DFT results

With OFR2, we obtain for NiPt4Si3Sr2 [P-4m2, no. 115] a density of states within about 0.4 eV of the Fermi level of 0.673 states/eV per atom.